Os (space group P6_3/mmc, no. 194), unsupported 0.43-nm-thick nanosheet with (0001) faces, made, 2 atomic layers | PBEsol on rescaled r2SCAN geometries | electronic density of states at the Fermi energy, N(EF) 1.09 states/(eV atom)
SiH2(NHtBu)2 adsorbed on Ru(0001), with a quarter layer of O in hcp hollows (2×2), coverage 0.57 per nm², intact | r2SCAN+rVV10 (remark: not checked against measurements; at best metastable, as a reacted form is lower in r2SCAN+rVV10) | E_ads (negative for stable adsorption) -1.92 eV